Q: What does HISS give for one N atom replacing one O atom in a-InGaZnO4 cooled at a rate of 3 K ps⁻¹ (threefold O site in the pristine host, with Ga at 1.84 Å and In at 2.06 and 2.12 Å) (remark: a learned potential made the glass; not checked against measurements, and a related check on crystals missed; one site in one model)?
A: The (+/-) defect level below the bottom of the conduction band is 1.55 eV and the (+/-) defect level above the top of the valence band is 2.04 eV.